Computed values

| formula | space group | system | method | defect formation enthalpy ΔHf [eV] |
|---|---|---|---|---|
| BaCaLa₂Rh intermetallic | P4/mmm, no. 123 | neutral vacant Ba site, vs. pure elements, 30 atoms/cell | r²SCAN | 1.03 |